First-principles data

optB88-vdW gives PtFe₂Ru [P4/mmm, tetragonal] (+0.5% biaxial strain in the (001) plane) a DOS within ~0.4 eV of E_F of 1.064 states/eV per atom and a largest on-site spin moment of 2.477 μB.
PBEsol gives MgZn2-type Os₂Zr (-2.4% biaxial strain in the (0001) plane) a DOS within ~0.4 eV of E_F of 0.811 states/eV per atom, a strain energy per atom of 31.70 meV/atom and an average in-plane normal stress (+ tensile, − compressive) of -13.26 GPa.
PBE predicts that AlHf₄N₃ [P6₃/mmc, hexagonal] (+1.5% biaxial strain in the (0001) plane) has a DOS within ~0.4 eV of E_F of 0.249 states/eV per atom, a strain energy per atom of 7.022 meV/atom and an average in-plane normal stress (+ tensile, − compressive) of 5.593 GPa.
r2SCAN gives ReMoW₂S₈ [Imm2, orthorhombic] (-3.6% uniaxial strain along [100]) a DOS within ~0.4 eV of E_F of 0.196 states/eV per atom.
RPBE predicts that FeLi₃N₂ [Ibam, orthorhombic] (+3.6% shear strain between [001] and [100]) has a DOS within ~0.4 eV of E_F of 0.351 states/eV per atom, an electron spin polarization in an energy window around E_F of -39.79 % and a largest on-site spin moment of 0.829 μB.
PBEsol predicts that V₄TiC₃ [P6₃/mmc, hexagonal] (at 5 GPa) has a DOS within ~0.4 eV of E_F of 0.716 states/eV per atom.
PBE predicts that MoSiC₂ [R3m, rhombohedral] has a DOS within ~0.4 eV of E_F of 0.489 states/eV per atom.
rVV10 predicts that TaNbMo2S8 [Pm] (-3.6% uniaxial strain along [010], other dimensions held) has a DOS within ~0.4 eV of E_F of 0.524 states/eV per atom, a strain energy per atom of 16.56 meV/atom and an applied uniaxial stress (σ > 0 for tension) of -7.877 GPa.
TPSS predicts that CoGe₂ [Cmce, orthorhombic] has a DOS within ~0.4 eV of E_F of 0.404 states/eV per atom.
SCAN gives H₂MnFeO₄ [Pmc2₁, orthorhombic] a DOS within ~0.4 eV of E_F of 0.202 states/eV per atom, an electron spin polarization in an energy window around E_F of -100 % and a largest on-site spin moment of 3.997 μB.
PBE predicts that TiSnSe₄ [P-3m1, trigonal] has a DOS within ~0.4 eV of E_F of 0.575 states/eV per atom.
r²SCAN+SOC gives NbW4Ge3Si7 [Cm] a DOS within ~0.4 eV of E_F of 0.226 states/eV per atom.
PBEsol gives Hf4Zr3N7 [R-3m] (+1.5% shear strain between [0001] and [1-100]) a DOS within ~0.4 eV of E_F of 0.303 states/eV per atom, a strain energy per atom of 1.700 meV/atom and a shear stress τ of 3.132 GPa.
PBE gives VTiW₂O₈ [Pmmm, orthorhombic] (-3% biaxial strain in the (001) plane) (remark: doubtful) a DOS within ~0.4 eV of E_F of 0.547 states/eV per atom, a strain energy per atom of 42.71 meV/atom and an average in-plane normal stress (+ tensile, − compressive) of -22.25 GPa.
r2SCAN predicts that Ge₅S₄Se₆ [P-3m1, trigonal] (+3.6% biaxial strain in the (0001) plane) has a DOS within ~0.4 eV of E_F of 0.195 states/eV per atom.
MS2 predicts that SnMg₁₄Sb [Amm2, orthorhombic] (-2.4% biaxial strain in the (001) plane) has a DOS within ~0.4 eV of E_F of 0.422 states/eV per atom.